4H-SiC (space group P63mc), S on C's site next to Ti on Si's site, 4H polytype, charge +1, Cs but nearly C3v symmetry, atom: the defect's S, with 3 Si and 1 Ti as neighbours
functional: HSE06 at r²SCAN's lattice
Einstein frequency along the stiffest axis (all other atoms fixed): 409 1/cm

monoclinic HfO2 (space group #14), Hf-site Na, charge -3, C1 symmetry, atom: the defect's Na, with 7 O as neighbours
functional: RPBE at r²SCAN's lattice
Einstein frequency along the stiffest axis (all other atoms fixed): 302 1/cm

theta-Al2O3 (space group C2/m), Si on Al's site next to a vacancy of O, charge 0, at a 3-fold site of O, C1 symmetry, atom: the defect's Si, with 3 O and 1 Al as neighbours
functional: HSE06 at r²SCAN's lattice
Einstein frequency along the stiffest axis (all other atoms fixed): 542 1/cm

monoclinic ZrO2 (space group P21/c), Si on Zr's site next to interstitial F, charge -1, C1 symmetry, atom: the defect's Si, with 1 F, 3 O and 1 Zr as neighbours
functional: DFT-r2SCAN
Einstein frequency along the stiffest axis (all other atoms fixed): 778 1/cm
ν̃_E (intermediate-stiffness axis, all other atoms fixed): 717 1/cm
lowest principal Einstein frequency of the atom with the rest of the lattice held fixed: 638 1/cm

bixbyite Y2O3, complex of the O self-interstitial and Y-site Ge, charge +2, C1 symmetry, atom: the defect's O, with 1 O, 1 Ge and 2 Y as neighbours
functional: DFT-r2SCAN
Einstein frequency along the stiffest axis (all other atoms fixed): 656 1/cm
ν̃_E (intermediate-stiffness axis, all other atoms fixed): 469 1/cm
lowest principal Einstein frequency of the atom with the rest of the lattice held fixed: 242 1/cm

wurtzite AlN, complex of Al-site Zr and N-site O, charge -1, Cs symmetry, atom: the defect's O, with 3 Al and 1 Zr as neighbours
functional: RPBE at r²SCAN's lattice
Einstein frequency along the stiffest axis (all other atoms fixed): 704 1/cm